DFT results

polar orthorhombic ZrO2 (space group 29) with cation-site Co at 6.25% and compensating O vacancies on 3.12% of the O sublattice, cell relaxed to zero stress, single Zr30Co2O62 SQS, all units switched together via the tetragonal structure by PBEsol (remark: the same calculation in r2SCAN+rVV10 missed its lab check; probably an upper bound; real films switch at far lower fields) -> ideal coercive field from the steepest point of the switching energy profile, forward 7.3 MV/cm, ideal coercive field from the steepest point of the switching energy profile, backward 3.6 MV/cm
the reaction Co(tmeda)Cl* → CoCl* + tmeda* on Co/Si-terminated CoSi(100) precovered with 15.4 Si per nm², 1.56 nm² cell, tmeda: tetramethylethylenediamine by optB88-vdW//rev-vdW-DF2 (remark: the same calculation in rev-vdW-DF2 missed its lab check on clean surfaces' barriers; the saddle has no imaginary mode on a rigid slab; the surface itself rearranges; the layer is metastable; a lower path, on which other bonds change too, may exist; DFT didn't follow the whole path; the saddle is mainly another motion than the bond's breaking; it binds differently on the clean surface; the clean surface's cell may differ in width) -> TS energy shift, covered minus clean surface, gas-referenced 0.50 eV
wurtzite gallium mononitride, (F_N + V_Ga) complex, charge 0, spin 1/2, about C1 symmetry, nucleus: N with 4 Ga at 1.95 to 1.96 Å, 2.98 Å from the atom with the most spin by r2SCAN on HSE06 geometries -> e²Qq/h (¹⁴N) 0.10 MHz, Voronoi spin population of the atom 0.041 electrons
polar orthorhombic Hf0.5Zr0.5O2 (space group 29) with cation-site Mg at 3.12% and compensating O vacancies on 1.56% of the O sublattice, (001) film, ε_xx = ε_yy = -1%, single SQS cell (Zr16Hf15MgO63) by r2SCAN+rVV10 -> cell volume per cation 33.05 Å3, mean anion polar displacement (fluorite reference) 0.281 Å, mean of the two in-plane normal stresses (positive in tension) -4.7 GPa